Simulation summary

We ran PBEsol on Ra<sub>3</sub>Sr<sub>3</sub>Se<sub>2</sub>O<sub>4</sub> (#2) and found that its Θ<sub>D</sub> (elastic) is 184.9 K.